Crystal  Functional  Remark  Result
Na2Se(110) on Cu2ZnSiTe4(110)  r²SCAN+rVV10  -  interface separation energy 0.68 J m-2; shortest nearest-neighbour distance across the interface 2.29 angstrom; interface dipole -0.65 eV
Sc2C(01-11) contact to CdTe(100)  r²SCAN+rVV10 with HSE06 band edges  this method failed a lab check: a barrier's change between two metals on one substrate  n-type SBH 0.41 eV; p-type SBH 0.88 eV